At the optB86b-vdW level, Fr4ZnAsP in R3m shows an alloy formation enthalpy from the R-3m parent compounds Fr4ZnP2 and Fr4ZnAs2 of 0.650 meV/atom.